First-principles data

We ran PBEsol on the band of the O-H stretch of OH bonded to Si (one mode per cell) at the reacting site before the step Ga-O-H* + HfCl4 → Ga-O-HfCl3* + HCl (earlier: GaMe3 binds at O-H and loses Me as CH4, then H2O replaces the grafted group's Me with OH, releasing CH4 (twice)) on hydroxylated (101) face of α-cristobalite SiO₂ with 4.9 OH nm⁻² present as single silanols (simulation cell of 1.6 nm²) (remark: another conformer than in r2SCAN+rVV10) and found that its mean internuclear distance r of the bonds taking part in the stretch is 0.978 Å.